With r2SCAN, we obtain for RuNiAl (space group Cmcm) an average DOS within approximately ±0.2 eV of the Fermi level of 0.868 states/eV per atom.
With r2SCAN, we obtain for Cl on the F site (Cl_F) (site 2 of 3) in Pd2F5 (space group #2) (substitution level 1/20) (remark: doubtful: it includes the strain energy of another functional's geometry) a ΔE_sub of 1.28 eV.
With PBEsol+DMFT, we obtain for a Hf3TaFe4(110) slab (space group #123) (4.3 Å thin film) a largest lasting magnetic moment of any d shell in the paramagnetic regime of 0.791 μB, a largest unscreened (instantaneous) d-shell local moment of 1.894 μB and a quasiparticle mass enhancement of 1.628.
Calculations on a MnFeGa(110) slab (space group #107) (3.7 Å thin film) with HSE06 (remark: doubtful: the result may owe much to the strain of another method's geometry) yield a WF of 4.13 eV.